Co3Fe (Pmm2), (001) in-plane biaxial strain of -1% / EAM (force field) / atomic volume 11.1 Å^3/atom
In2NP (P-6m2) / rev-vdW-DF2 / ΔE_f 0.59 eV per atom